Calculated properties

| Crystal | Case | Functional | Remark | Total energy relative to the wurtzite structure [meV per formula unit] |
|---|---|---|---|---|
| layered hexagonal (held flat) Al0.75Sc0.25N with Be on 2.08% of the cation sites and O on 2.08% of the anion sites | stress-free, one quasi-random Al35Sc12BeN47O cell | HSE06 on r2SCAN+rVV10 geometries | not checked against measurements | 115.9 |
| zincblende Al0.67Sc0.33N with 8.33% of the cations replaced by Ti and 8.33% of the anions by C | zero external stress, random alloy modelled by one Al28Sc16Ti4C4N44 SQS | DFT-LDA | not checked against measurements | 133.8 |
| zinc and tin co-doped zinc blende GaN, 16.7 at.% Zn and 16.7 at.% Sn on the cation sublattice | zero external stress, random alloy modelled by one Ga32Zn8Sn8N48 SQS | HSE06 on r2SCAN+rVV10 geometries | not checked against measurements | -2.9 |
| (Sr, Ti) co-doped layered hexagonal AlN with 4.17% Sr and 4.17% Ti on the cation sites, layers held flat | zero external stress, random alloy modelled by one Al44Sr2Ti2N48 SQS | DFT-LDA | not checked against measurements | 194.1 |
| B3 (zinc blende) ZnO with 4.17% of the anion sites substituted by Se | no external stress, supercell composition Zn48O46Se2 | r2SCAN meta-GGA | not checked against measurements | 17.8 |
| layered hexagonal (held flat) AlN with Be on 8.33% of the cation sites and Hf on 8.33% of the cation sites | stress-free, one quasi-random Al40Be4Hf4N48 cell | HSE06 on r2SCAN+rVV10 geometries | not checked against measurements | 171.7 |
| Ge-doped zinc-blende ZnO (4.17% of cation sites) with 4.17% compensating cation vacancies | zero external stress, random alloy modelled by one Zn44Ge2O48 SQS | DFT-LDA | not checked against measurements | 16.3 |
| indium and lanthanum co-doped zinc blende AlN, 16.7 at.% In and 16.7 at.% La on the cation sublattice | zero external stress, random alloy modelled by one Al32In8La8N48 SQS | HSE06 on r2SCAN+rVV10 geometries | not checked against measurements; sensitive to the k-mesh or electronic state | 34.2 |
| rocksalt-structured AlN with 8.33% of its cation sites taken by B and 8.33% by Y | zero external stress, random alloy modelled by one Al40B4Y4N48 SQS | DFT (PBEsol) | the same calculation in r2SCAN+rVV10 missed its lab check | 256.5 |
| rocksalt-structured GaN with 25% of its cation sites taken by Mg and 8.33% by Mo | zero external stress, random alloy modelled by one Ga32Mg12Mo4N48 SQS | r2SCAN meta-GGA | the same calculation in r2SCAN+rVV10 missed its lab check | 455.8 |
| manganese-doped ZnO, rocksalt phase, doping level 4.17% of cation sites | zero external stress, random alloy modelled by one Zn46Mn2O48 SQS | HSE06 on r2SCAN+rVV10 geometries | the same calculation in r2SCAN+rVV10 missed its lab check | 253.3 |
| magnesium and tungsten co-doped zinc blende GaN, 6.25 at.% Mg and 2.08 at.% W on the cation sublattice | zero external stress, random alloy modelled by one Ga44Mg3WN48 SQS | DFT (PBEsol) | not checked against measurements | 6.2 |